Calculated properties

HSE gives orthorhombic SrCd6Zn2Ag2 (space group Amm2) a mean density of states in a window of roughly ±0.4 eV centred on E_F of 0.347 states/eV per atom.
HSE gives an Y_{Ta} center in rhombohedral Ba2LaTaO6 (space group R-3) (1 out of 4) a calculated maximum gap around the Fermi energy of 3.893 eV, a total spin moment per cell of 2 μB and a highest spin moment of any atom of 0.285 μB.